DFT results

In₄Al₃GaS₆Se₂, 2D sheet / TPSS (remark: doubtful: it includes the strain energy of another functional's geometry) / alloy formation energy referenced to the corresponding In₂Ga₂S₃Se and In₂Al₂S₃Se sheets 5.495 meV atom⁻¹
In₂AlGaS₃Se, 2D sheet / PET-OMat-S (machine-learned potential) / alloy formation energy referenced to the corresponding In₂Ga₂S₃Se and In₂Al₂S₃Se sheets 0.663 meV atom⁻¹